{"compound": "Hg2CdO2(SO4)", "space_group": "P-1", "method": "r2SCAN+rVV10", "largest Brillouin figure n⁷p²/ρv [10⁻⁹ m² s/kg]": 136.8, "change of the mean refractive index with pressure [10⁻³ per GPa]": 7.23, "largest acousto-optic figure of merit for longitudinal sound [10⁻¹⁵ s³/kg]": 9.50}
{"compound": "tetragonal Li2AuI3", "space_group": "P-42_1m, no. 113", "method": "r2SCAN+rVV10", "largest Brillouin figure n⁷p²/ρv [10⁻⁹ m² s/kg]": 1486.2, "change of the mean refractive index with pressure [10⁻³ per GPa]": 65.88, "largest stress-optic coefficient [per TPa]": 84.03, "largest acousto-optic figure of merit for longitudinal sound [10⁻¹⁵ s³/kg]": 199}